Calculated properties

* amorphous Ga-Zn-O with Ga:Zn = 1:2, Ga atom (neighbours O at 1.80, 1.83, 1.88 and 1.93 Å; nearest metal Zn at 2.85 Å; 6.35 Å from the defect) at an O vacancy holding one H (charge 0; as H on metal; the missing O was bonded to 1 Ga and 3 Zn; nearest metals Ga at 1.7 Å, Zn at 2.0 Å, Zn at 2.8 Å, Zn at 3.1 Å and Ga at 3.5 Å): DFT (r2SCAN) (remark: not checked against measurements; a learned potential made the glass; the structure isn't a minimum in HSE06; it may ionize in a larger cell; this method's Ga and In couplings were 30 to 70% too small in two measured radicals; the isotropic part lacks core polarization; this form is never the stable one in HSE06) isotropic ⁶⁹Ga hyperfine coupling 71.0 MHz, principal ⁶⁹Ga hyperfine value (smallest in size) 69.7 MHz, principal ⁶⁹Ga hyperfine value (middle in size) 71.1 MHz, principal ⁶⁹Ga hyperfine value (largest in size) 72.3 MHz